First-principles data

Crystal  Symmetry  Case  Method  Remark  Result
wurtzite GaN  P63mc  interstitial Rh, charge 0, spin 1/2, about C1 symmetry, nucleus: Ga with 3 N at 1.87 to 2.23 Å and 1 Rh at 2.21 Å, 2.21 Å from the atom with the most spin  HSE  the isotropic part lacks core polarization  ⁶⁹Ga isotropic hyperfine coupling 59.6 MHz; b(⁶⁹Ga) (axial hf term, A∥ = a + 2b) 4.54 MHz
a-InGaZnO$_{4}$ surface at a coverage of 6.9 OH/nm²  -  gain peak (mostly the umbrella of CH3 bonded to Ga) in the infrared difference spectrum (after less before, reacting groups only, field normal to the surface, 20 cm-1 line width) of the step O-GaMe2* + H2O → O-GaMe(OH)* + CH4 (earlier: GaMe3 binds at O-H and loses Me as CH4), 1.2 nm² cell  r2SCAN+rVV10  such values missed their lab check in r2SCAN+rVV10; one small patch, and a learned potential made the glass; the product may have lower forms  harmonic frequency ω 1230 1/cm
fluorinated monoclinic HfO$_{2}$(001) surface with 7.6 bridging F atoms per nm²  -  surface Hf atom (bonded to 4 O and 2 F, and to N of the adsorbate; 1.0 Å below the adsorbate-free surface's top heavy atom) beside intact adsorbed aniline, coverage 0.95 per nm²  HSE06 ΔSCF on r2SCAN+rVV10 geometries  its lab check passed, but had no case like this; one of several forms of this termination; the surface is metastable, as it has a lower form; its calibration, in a metal, may not carry over; less sure for a transition metal in a compound  BE(Hf 4f7/2) relative to E$_{vac}$ of the surface prior to adsorption (single-line experimental calibration) 22.55 eV
theta-aluminium oxide  C2/m, #12  N-for-O substitution complexed with an Al-site vacancy, charge +1, spin 1/2, on the Al site with 4 O at a mean 1.77 Å and the O site with 3 Al at a mean 1.83 Å, about C1 symmetry  PBEsol on HSE06 geometries  -  total spin-up minus spin-down population of the Al atoms 0.04 electrons; total spin-up minus spin-down population of the N atoms 0.68 electrons; total spin-up minus spin-down population of the O atoms 0.28 electrons
Pb2ZrTiO6  R3m  Pd on Ti's site  r2SCAN with HSE06 band edges  a charge may not be stable; such peaks were too low in GaN  vertical emission energy for radiative hole capture by the -1 state 0.97 eV
amorphous In-Zn oxide (In:Zn = 2:1)  -  In atom (neighbours O at 2.01, 2.15, 2.35, 2.36 and 2.50 Å; H at 1.76 Å; nearest metal Zn at 3.07 Å; 1.76 Å from the defect) at an O vacancy holding one H (charge -1; as H on metal; the missing O was bonded to 3 In and 1 Zn; nearest metals In at 1.9 Å, In at 2.1 Å, In at 2.6 Å, Zn at 2.7 Å and In at 2.9 Å)  r²SCAN  not checked against measurements; a learned potential made the glass; it may ionize in a larger cell; metals trap two of the electrons, and in HSE06 such forms are almost never as stable as charge +1; without the cell's charged background, about 0.2 eV higher per unit of positive charge; with the core hole its sign may differ  initial-state In 1s core-level binding energy shift relative to the In average in the defect-free film -0.04 eV; initial-state ΔBE(In 1s) vs. the same atom without the defect -0.41 eV
initially adsorbate-free Ru(0001) slab with Cl added at an areal density of 5.3 nm⁻²  -  recoil ejection of RuCl from the surface, kick along the outward normal to the group fragment of 1 Ru and 1 Cl as a whole with ligands that it shared with its neighbours, which has 9 Ru-Ru and 2 Cl-Ru bonds to the surface and whose Ru lies 1.96 Å below the highest atom, 0.76 nm² cell at 0 K, one trajectory after a recoil of 9.321 eV  r2SCAN molecular dynamics  -  kinetic energy of the fragment of 1 Ru and 1 Cl along the normal (at 153.76 fs) 1.08 eV; kinetic energy of the fragment of 1 Ru and 1 Cl along the normal (at 198.42 fs) 0.64 eV; kinetic energy of the fragment of 1 Ru and 1 Cl along the normal (at 256.47 fs) 0.39 eV
scandium trialuminide  Pm$\bar{3}$m, #221  randomly distributed Mg_Al substitutional defects, 5.8 per 100 lattice sites, or 8% of the Al sites  GGA-PBEsol  -  density of states at the Fermi level 0.33 states/(eV atom)
Cu diffusion along the coincidence interface of Al(111) with N-terminated TiN(111)  -  matched at 13:12 surface cells, rotated by 16.1°, TiN strained by -1.7% and -1.7%  r²SCAN  this method missed its lab check; an idealized interface; the clean interface may be only metastable  segregation energy relative to the most stable site in bulk Al (negative = favourable) -0.25 eV
α-quartz SiO2  P3221  Ga on Si's site next to Zr on Si's site, net spin 1 μB at charge 0 and 0 μB at charge -1  r²SCAN  the pair isn't bound at some charges; from an extrapolated curve; such values missed their lab check  relaxation energy in charge state 0, from the equilibrium geometry of charge state -1 0.75 eV; HR factor, q = 0, starting at the q = -1 geometry 23
platinum dialuminide  Fm$\bar{3}$m, #225  Ti diffusion by exchange with a vacancy, on Al's site, paired with a vacancy of Al  optB86b-vdW on r2SCAN geometries  the same calculation in r2SCAN missed its lab check  diffusion activation energy at constant vacancy concentration 0.97 eV
crystalline germanium (Fd-3m) doped to 1.4×10²¹ cm⁻³ with substitutional titanium (3.12 atomic percent)  -  periodic array of neutral dopants, at the undoped r2SCAN lattice, no spin-orbit coupling, conduction band edge taken at L  r²SCAN  not checked against measurements  conduction band energy at the Γ point with respect to the CBM in the pristine host -0.062 eV; change with doping in the energy of the zone-centre valley relative to the conduction band edge 0.092 eV; Δ-valley energy at 0.81 Γ–X relative to the CBM (undoped) 0.346 eV
interstitial W atom in amorphous hydrogenated silicon carbonitride, a-SiCN:H, containing 21 at.% H  -  charge +2, mean over cells' lowest sites  r²SCAN  this method missed its lab check; the glass is a bond-switching model; the guest binds to a flaw of the glass in some cells  nearest-neighbor distance of W 1.69 Å
SiO$_{2}$ on polar 4H-SiC surfaces  -  C atom (bonded to 3 C at 1.52 to 1.56 Å; 0.5 Å from the defect's centre; 5.7 Å into the 4H-SiC from the interface at the Si face (0001) of 4H-SiC) at a Si vacancy (charge +1; spin moment 1 μB; 5.8 Å into the 4H-SiC from the interface at the Si face (0001) of 4H-SiC) in a stack  r2SCAN ΔSCF on HSE06 geometries  atoms' shifts narrowly missed their lab check; one small model of the interface; the mean of any spin-split line; atoms move off their sites  defect-induced shift in the C 1s binding energy of the same atom 2.38 eV
a-InGaZnO (In:Ga:Zn = 3:1:2)  -  O atom (bonded to 2 In and 2 Zn; 3.01 Å from the defect) at an O vacancy holding one H (charge +1; as H on metal; the missing O was bonded to 3 In and 1 Ga; nearest metals Ga at 1.9 Å, In at 2.2 Å, In at 2.3 Å, In at 2.7 Å and Zn at 3.0 Å)  HSE06 on r2SCAN geometries  such values missed their lab check; a learned potential made the glass  C_Q(¹⁷O) 1.68 MHz
β-Si$_{3}$N$_{4}$(10$\bar{1}$0) after adsorption of 4.5 hydrogen atoms per nm² on the clean surface  -  1.32 nm² cell  RPBE//r2SCAN+rVV10  a rebuilt layer, which a real surface needn't reach  vacuum level offset between the modified and unmodified surfaces (modified minus unmodified), referenced to the bulk-like region of the slab -0.84 eV